interstitial O in amorphous InGaZnO4 of low density (4.75 g/cm³), charge 0, as a peroxide ion, with O bonded to Zn at 1.95 Å, In at 2.15 Å, and O bonded to Zn at 2.12 Å, In at 2.29 Å, In at 2.31 Å; DFT-r2SCAN (remark: a learned potential made the glass); O-O bond length: 1.532 Å; highest harmonic wavenumber of the defect's atoms, with the host held: 810 cm-1; mean Bader charge of that O: -0.70 e
peroxide state of self-trapped holes (charge +2) in amorphous In-Ga oxide with cation ratio In:Ga = 2:1, charge +2, as a peroxide ion, with O bonded to In at 2.16 Å, Ga at 2.24 Å, In at 2.33 Å, and O bonded to In at 2.14 Å, In at 2.25 Å; DFT-r2SCAN (remark: a learned potential made the glass); O-O bond length: 1.471 Å; highest harmonic wavenumber of the defect's atoms, with the host held: 901 cm-1; mean Bader charge of that O: -0.70 e